DFT results

tetragonal lead fluorobromide (PbBrF) in P4/nmm, tetragonal by LAK -> elastic constant C33 39.5 GPa, elastic constant C44 18.9 GPa, elastic constant C66 26.3 GPa
alpha-cesium chloride in Pm-3m, cubic by optB86b-vdW -> elastic constant C33 38.9 GPa, elastic constant C44 10.8 GPa, elastic constant C66 10.8 GPa [expt.: C44 8.04 GPa (CsCl type, single crystal, 298 K, adiabatic)]